[HISS] O vacancy decorated with 2 H atoms near the amorphous Al2O3/amorphous SiO2 interface, depth in a-SiO2 = 0.5 Å, relative to interface 1 (remark: one site in one model; includes a wider rearrangement of the stack; the same calculation in HSE06 missed its lab check): +2/0 CTL referenced to the VBM of amorphous Al2O3 = 3.41 eV